Calculated properties

- intermetallic CoPtPdNi$_5$ [P4/mmm, no. 123], +1% [110] uniaxial strain: EAM (force field) energy relative to the unstrained cell 0.509 meV/atom, uniaxial stress, positive in tension 1.362 GPa
- Ga$_2$TeSe [P6$_3$mc, no. 186], under biaxial strain of -1.6% in the (0001) plane: r²SCAN+D3(BJ) energy relative to the unstrained cell 5.324 meV/atom, mean in-plane stress, positive in tension -1.845 GPa
- ScAg$_2$O$_4$ (scandium silver oxide) [I4$_1$/a, no. 88], +2% biaxial strain parallel to (001), zero out-of-plane strain: PET-OMat-S (machine-learned potential) energy relative to the unstrained cell 8.959 meV/atom, mean in-plane stress, positive in tension 5.796 GPa
- KLaSn$_2$O$_6$ (potassium lanthanum tin oxide) [P4/mmm, no. 123], uniaxial [100] strain of +2.4%, laterally clamped: SCAN energy relative to the unstrained cell 6.650 meV/atom, uniaxial stress, positive in tension 6.745 GPa
- UFeGa5 [P4/mmm], +1% uniaxial strain along [110]: SevenNet-0 (machine-learned potential) energy relative to the unstrained cell 0.399 meV/atom, uniaxial stress, positive in tension 0.740 GPa
- intermetallic Co$_5$Pd$_2$Ni$_5$ [C2/m, no. 12], -3% biaxial strain parallel to (010), zero out-of-plane strain: PET-OMat-S (machine-learned potential) energy relative to the unstrained cell 26.11 meV/atom, mean in-plane stress, positive in tension -12.59 GPa
- CsLaS$_2$ (cesium lanthanum sulfide) [R$\bar{3}$m, no. 166], +1.6% biaxial strain parallel to (11$\bar{2}$0), zero out-of-plane strain: DFT-PBEsol energy relative to the unstrained cell 4.416 meV/atom, mean in-plane stress, positive in tension 1.414 GPa
- BN [P$\bar{6}$m2, no. 187], +2% [1$\bar{1}$00] uniaxial strain: rev-vdW-DF2 energy relative to the unstrained cell 8.927 meV/atom, uniaxial stress, positive in tension 16.31 GPa
- gray As [R-3m], +1.2% biaxial strain in the (0001) plane: PET-OMat-S+D3(BJ) (machine-learned potential) energy relative to the unstrained cell 2.490 meV/atom, mean in-plane stress, positive in tension 1.562 GPa
- lonsdaleite Ge, +4.5% biaxial strain parallel to (11$\bar{2}$0), zero out-of-plane strain: DFT-HSE06 energy relative to the unstrained cell 48.43 meV/atom, mean in-plane stress, positive in tension 6.678 GPa
- CuHg$_2$InS$_4$ (copper mercury indium sulfide) [Cm, no. 8], under biaxial strain of -1.2% in the (100) plane: DFT-r2SCAN energy relative to the unstrained cell 2.261 meV/atom, mean in-plane stress, positive in tension -1.201 GPa
- RuO$_4$ (ruthenium oxide) [C2/c, no. 15], under biaxial strain of +1% in the (001) plane: r²SCAN+D3(BJ) energy relative to the unstrained cell -0.003 meV/atom, mean in-plane stress, positive in tension 0.312 GPa
- Mn$_2$B (manganese boride) [I4/mcm, no. 140], +3% [100] uniaxial strain: PET-OMAD-S (machine-learned potential) energy relative to the unstrained cell 9.061 meV/atom, uniaxial stress, positive in tension 11.30 GPa
- intermetallic Fe$_4$PtNi [P6/mmm, no. 191], under biaxial strain of -1% in the (0001) plane: PET-OMat-S (machine-learned potential) energy relative to the unstrained cell 4.860 meV/atom, mean in-plane stress, positive in tension -6.872 GPa
- intermetallic U$_4$ReOsAl$_6$ [P$\bar{3}$m1, no. 164], +4.5% [0001] uniaxial strain: PET-OMat-S (machine-learned potential) energy relative to the unstrained cell 17.72 meV/atom, uniaxial stress, positive in tension 5.866 GPa
- Ga$_8$P$_4$As$_3$Sb [P3m1, no. 156], +1% [11$\bar{2}$0] uniaxial strain: GFN1-xTB (tight binding) energy relative to the unstrained cell 0.558 meV/atom, uniaxial stress, positive in tension 0.805 GPa
- SrFeN$_2$ (strontium iron nitride) [Cmce, no. 64], under biaxial strain of +1.5% in the (100) plane: PET-MAD-S 1.6 (machine-learned potential) energy relative to the unstrained cell 4.498 meV/atom, mean in-plane stress, positive in tension 3.322 GPa
- delafossite CuAlO$_2$ [R$\bar{3}$m, no. 166], +3% [1$\bar{1}$00] uniaxial strain: DFT-r2SCAN energy relative to the unstrained cell 7.421 meV/atom, uniaxial stress, positive in tension 8.114 GPa
- NbMo$_2$CrN$_2$ (niobium molybdenum chromium nitride) [P4mm, no. 99], under biaxial strain of +1% in the (001) plane: DFT-PBEsol energy relative to the unstrained cell 3.336 meV/atom, mean in-plane stress, positive in tension 4.969 GPa
- Cd$_5$HgS$_3$Te$_3$ [Cm, no. 8], under biaxial strain of +0.8% in the (001) plane: Stillinger-Weber (force field) energy relative to the unstrained cell 0.925 meV/atom, mean in-plane stress, positive in tension 0.640 GPa
- Cu2SiSe3 [Cc], +1.5% biaxial strain in the (100) plane: PET-OMat-S (machine-learned potential) energy relative to the unstrained cell 3.921 meV/atom, mean in-plane stress, positive in tension 1.933 GPa
- intermetallic Zr$_2$Co$_2$Ni [Immm, no. 71], under biaxial strain of +1.6% in the (001) plane: MACE-MPA-0 (machine-learned potential) energy relative to the unstrained cell 5.915 meV/atom, mean in-plane stress, positive in tension 3.764 GPa
- In$_4$AlAsSb$_4$ [R3m, no. 160], under biaxial strain of -1.5% in the (0001) plane: PET-OMat-S (machine-learned potential) energy relative to the unstrained cell 4.209 meV/atom, mean in-plane stress, positive in tension -1.375 GPa
- Co$_6$PtGe$_4$ (cobalt platinum germanide) [P3m1, no. 156], under biaxial strain of -3% in the (0001) plane: PET-OMat-S (machine-learned potential) energy relative to the unstrained cell 19.18 meV/atom, mean in-plane stress, positive in tension -7.763 GPa
- Na$_2$SrBe$_2$F$_8$ (sodium strontium beryllium fluoride) [R$\bar{3}$m, no. 166], under +3.6% shear between [11$\bar{2}$0] and [1$\bar{1}$00]: DFT-r2SCAN energy relative to the unstrained cell -6.053 meV/atom, shear stress 0.631 GPa
- wurtzite GeC, -2.25% biaxial strain parallel to (0001), zero out-of-plane strain: PET-OMat-S (machine-learned potential) energy relative to the unstrained cell 18.27 meV/atom, mean in-plane stress, positive in tension -11.24 GPa
- GeAs$_2$Te$_4$ [R$\bar{3}$m, no. 166], under biaxial strain of -0.5% in the (0001) plane: rev-vdW-DF2 energy relative to the unstrained cell 0.383 meV/atom, mean in-plane stress, positive in tension -0.430 GPa
- Fe2Ru9Cu [P4/mmm], +0.75% biaxial strain in the (001) plane: MACE-MPA-0 (machine-learned potential) energy relative to the unstrained cell 1.662 meV/atom, mean in-plane stress, positive in tension 2.622 GPa
- NbTe$_4$ (niobium telluride) [P4/mcc, no. 124], under biaxial strain of +1.5% in the (100) plane: N12 energy relative to the unstrained cell 2.640 meV/atom, mean in-plane stress, positive in tension 1.271 GPa
- intermetallic Fe$_2$Ni$_7$ [P$\bar{6}$2m, no. 189], under biaxial strain of -2.4% in the (10$\bar{1}$0) plane: EAM (force field) energy relative to the unstrained cell 15.62 meV/atom, mean in-plane stress, positive in tension -10.36 GPa
- η-AuSn$_4$ [Ccce, no. 68], +1.2% [100] uniaxial strain: SevenNet-l3i5 (machine-learned potential) energy relative to the unstrained cell 0.265 meV/atom, uniaxial stress, positive in tension 0.262 GPa
- intermetallic ZrTa$_2$Fe$_3$ [P4/mmm, no. 123], +2.4% biaxial strain parallel to (001), zero out-of-plane strain: PET-OMat-S (machine-learned potential) energy relative to the unstrained cell 21.56 meV/atom, mean in-plane stress, positive in tension 9.313 GPa